Calculated properties

- Cl-terminated Si(110), reaction H(g) + Cl* → HCl(g) (abstraction by a radical) at a surface Si atom, surface supercell of 1.25 nm²: transition-state theory on HSE06-D3(BJ)//r2SCAN+rVV10 (remark: r2SCAN+rVV10 missed its lab check on barriers; includes the strain of a crowded layer) decadic logarithm of the rate per available site in 1/s, from the gas phase over the barrier, at 1 Torr and 400 °C 3.5, decadic logarithm of the rate per available site in 1/s, from the gas phase over the barrier, at 1 Torr and 600 °C 4.1, decadic logarithm of the rate per available site in 1/s, from the gas phase over the barrier, at 1 Torr and 800 °C 4.4, decadic logarithm of the rate per available site in 1/s, from the gas phase over the barrier, at 1 Torr and 1000 °C 4.7